Formula  Symmetry  Method  Bulk modulus K [GPa]
LiZnN  F-43m  r2SCAN  129
PrThCo4  Pmmm  r2SCAN  104
Y2NiRh4B4  Fmmm  r2SCAN  183
Y3Fe2Ru4  P-1  r2SCAN  140
Cs2K2OCl2  I4/mmm  r²SCAN+rVV10  18
LaAu4Cd2  I4/mmm  r2SCAN  103
CaPd4As2  P42/mnm  r2SCAN  128
Zr5Bi  Cmmm  r2SCAN  94
Ge2Te3  P-31m  r2SCAN  22
Mg3Au  P-3c1  r2SCAN  64
Mn3Al9Sn  P63/mmc  r2SCAN  92
Fe3GaSi2  P-3m1  r2SCAN  252
KLa2Se3  P-3m1  r²SCAN+rVV10  45
Ca5VO6  C2/m  r²SCAN+U  125
TiAl8C7  R-3m  r2SCAN  180
CuHg2InS4  I-4  r²SCAN+rVV10  69
SrHfZr2N4  R3m  r2SCAN  208
Fe2Co3Ga  P-3m1  r2SCAN  206
Sr4ZnSi3  Pmm2  r2SCAN  39
CaZr2Ir2  P4/mbm  r2SCAN  136
Sr4RuO6  R-3c  r2SCAN  106
Sc5In6  Immm  PBEsol  65
titanium(III) oxyfluoride (TiOF)  P4/mmm  r2SCAN  202
YCu9Ga2  I41/amd  r2SCAN  131
RbLiCeO3  Cmcm  r2SCAN  59
Sc2TiPt3  P4/mmm  r²SCAN+rVV10  161
SrMgCu10  Pmmm  r2SCAN  105
CrB-type scandium monosilicide  -  r2SCAN  107
GdGaAl  P-6m2  r2SCAN  72
Al7ZrTa16O48  Fmmm  r2SCAN  254
sodium cuprate(III) (NaCuO2)  C2/m  r2SCAN  74
Mg2ZrCu  P4/nmm  r2SCAN  60